DFT results

We ran PBE0-D3(BJ) on the gas-phase reaction Rh(C5Me5)(CO)2 → Rh(CO)2 + C5Me5 (remark: not checked against measurements) and found that its bond dissociation enthalpy at 298 K is 348.8 kJ/mol and its reaction entropy at 298 K and 1 bar is 225 J/(mol K). We ran r2SCAN+rVV10 on rev-vdW-DF2 geometries on an ordered monolayer of the thiol C6H6S (R-SH → RS* + ½ H2, R = phenyl) on unmodified platinum (111) (4.28 molecules/nm², 2 per cell) (remark: not checked against measurements) and found that its reaction energy per molecule (from the uncoated surface and the gas, negative if favourable) is -1.82 eV and its work function of the uncoated surface is 5.84 eV. When an O atom (bonded to 2 In and 2 Zn; 3.18 Å from the defect) at an O vacancy holding one H (charge -1; as H on metal; the missing O was bonded to 4 In; nearest metals In at 1.9 Å, In at 2.2 Å, In at 2.3 Å, In at 2.7 Å and Zn at 2.9 Å) in amorphous InZnO_x (In/Zn = 1/2) is calculated with LAK on r2SCAN geometries (remark: such values missed their lab check; a learned potential made the glass; it may ionize in a larger cell; metals trap two of the electrons, and in HSE06 such forms are almost never as stable as charge +1; the sign means little, as η is near 1), the quadrupole coupling C_Q of ¹⁷O is 1.95 MHz. When a nearest-neighbor N(C)–Nᵢ pair in 4H-SiC (No. 186) (4H polytype, charge +1, spin 1/2, on the quasi-cubic site of C, about Cs symmetry, nucleus: N with 1 C at 1.38 Å and 2 Si at 1.67 to 1.72 Å, part of the defect, 1.38 Å from the atom with the most spin) is calculated with DD-PBE0 on HSE06 geometries, the isotropic ¹⁴N hyperfine coupling a is -2.46 MHz, the axial ¹⁴N hyperfine coupling b (A∥ = a + 2b) is 4.34 MHz, the quadrupole coupling eQVzz/h of ¹⁴N is -3.35 MHz and the net spin on the atom (in its Voronoi cell) is 0.071 electrons.